compound & case & method & net charge of the reacting Ru atom from Bader analysis of the transition state [e] & net charge of the reacting C atom from Bader analysis of the transition state [e] & net charge of the reacting H atom from Bader analysis of the transition state [e] \\
\hline
O-precovered Ru(0001) (0.25 ML, hcp hollows, 2×2 overlayer) & reaction Pt(MeCp)Me3 → C9H15Pt* + H* (dissociative adsorption), lateral cell area of 1.01 nm² & r2SCAN+rVV10 & 0.11 & -0.16 & -0.08 \\